compound & system & theory & remark & core-level C 1s binding-energy shift (relative to C bonded to H, 2 C and La in gaseous LaCp3) [eV] & final-state (screening) part of the C 1s shift (relative to C bonded to H, 2 C and La in gaseous LaCp3) [eV] \\
\hline
α-cristobalite SiO$_2$(101) with 4.9 Q³ silanols/nm² & C atom (bonded to H, 2 C and La; one of 15 alike) of intact adsorbed LaCp3, adsorbed at an areal density of 0.61/nm² & r²SCAN ΔSCF on r²SCAN+rVV10 geometries & not checked against measurements; less sure, as electrons probably drifted into a level that the hole pulls down & -0.50 & -0.54 \\